At the r²SCAN level, tetragonal Ag3Cl2F [I4/mmm] shows a net magnetic moment μ of 0.0 Bohr magnetons per atom.